Computed values

Formula & System & Theory & Remark & Log10 of the rate constant of crossing the barrier in s⁻¹ (from the adsorbed state, 300 °C) & Log10 of the rate constant of crossing the barrier in s⁻¹ (from the adsorbed state, 400 °C) \\
\hline
H/Si(111) at a coverage of one H on each first-layer Si & reaction Si-H* + Si2Cl6 → Si-Si(SiCl3)Cl2* + HCl (ligand exchange on a hydrogen-ended surface; SiCl3 = trichlorosilyl), simulation cell of area 1.15 nm² & transition-state theory on HSE06-D3(BJ)//r2SCAN+rVV10 with a ωB97M-V cluster correction & not checked against measurements & -10.4 & -7.0 \\